First-principles data

According to r²SCAN ΔSCF on r²SCAN+rVV10 geometries, a Hf atom (in C7H12HfNO; bonded to O, N and 5 C, and to 2 O of the surface) of the adsorbed product of the step O-Hf(C5H5)(NMe2)2* + H2O → O-Hf(C5H5)(NMe2)(OH)* + HNMe2 (earlier: HfCp(NMe2)3 binds at O-H and loses NMe2 as HNMe2) on monoclinic HfO2(-111) hydroxylated to 2.3 bridged and 2.3 terminal OH groups/nm² (surface concentration Γ = 0.76 nm⁻²) (remark: its lab check passed, but had no case like this; the product may have lower forms; less sure for a transition metal in a compound) has a ΔBE(Hf 4f7/2) vs. the substrate peak of -0.11 eV, an initial-state component of the Hf 4f7/2 binding energy shift with respect to the substrate line of -0.08 eV and a Hf 4f7/2 XPS shift due to final-state effects, measured from the substrate's own peak of -0.03 eV.